Calculated properties

PBEsol on HSE06 geometries predicts that W_Hf in HfZrO4 [Pc, No. 7] (polar orthorhombic phase, Hf and Zr in alternate (001) planes, charge +1, spin 1/2, about C1 symmetry, nucleus: O with 1 W at 2.00 Å, 2 Zr at 2.16 to 2.27 Å and 1 Hf at 2.37 Å, 2.0 Å from the atom with the most spin) has an isotropic hyperfine interaction with the oxygen-17 nucleus of 2.03 MHz, an anisotropic ¹⁷O hyperfine coupling constant b (A∥ = a + 2b) of -3.87 MHz, an e²qQ/h for ¹⁷O of -2.48 MHz and a Voronoi spin population of the atom of 0.029 electrons.

PBEsol on HSE06 geometries predicts that Ti_Zr in monoclinic ZrO2 (charge -1, spin 1/2, about C1 symmetry, nucleus: O with 3 Zr at 2.13 to 2.23 Å and 1 Ti at 2.18 Å, 2.18 Å from the atom with the most spin) has an isotropic hyperfine interaction with the oxygen-17 nucleus of 2.04 MHz, an anisotropic ¹⁷O hyperfine coupling constant b (A∥ = a + 2b) of -2.52 MHz and a Voronoi spin population of the atom of 0.019 electrons.

r2SCAN on HSE06 geometries predicts that the F_O–Li_Ga complex in monoclinic Ga2O3 (charge +2, spin 3/2, on the Ga site with 4 O at a mean 1.84 Å and the O site with 4 Ga at a mean 2.01 Å, about Cs symmetry, nucleus: O with 1 Li at 1.89 Å and 2 Ga at 1.89 to 2.02 Å, 2.99 Å from the atom with the most spin, mean of 2 alike) (remark: the ground state is unsure; in a test radical the isotropic part was over 25% off the all-electron value) has an isotropic hyperfine interaction with the oxygen-17 nucleus of -34.4 MHz and an anisotropic ¹⁷O hyperfine coupling constant b (A∥ = a + 2b) of -38.6 MHz.

HSE gives Sc_Hf in monoclinic HfO2 (charge +1, spin 1, about C1 symmetry, nucleus: O with 2 Hf at 2.04 to 2.07 Å and 1 Sc at 2.16 Å, 2.56 Å from the atom with the most spin) (remark: a lower, rearranged state exists) an isotropic hyperfine interaction with the oxygen-17 nucleus of -7.15 MHz, an anisotropic ¹⁷O hyperfine coupling constant b (A∥ = a + 2b) of -7.41 MHz, an e²qQ/h for ¹⁷O of -1.51 MHz, a η_Q of 0.81, a Voronoi spin population of the atom of 0.087 electrons and a net s-electron spin within the atom's projector augmented-wave sphere of 0.002 electrons.